DFT results

Crystal & Symmetry & Theory & Remark & Mixing enthalpy with respect to P21/m MgSnO$_{2}$ and P21/m MgGeO$_{2}$ [meV atom⁻¹] \\
\hline
monoclinic Mg$_{2}$SnGeO$_{4}$ & Pm, no. 6 & r2SCAN meta-GGA & doubtful: it includes the strain energy of another functional's geometry & 19.11 \\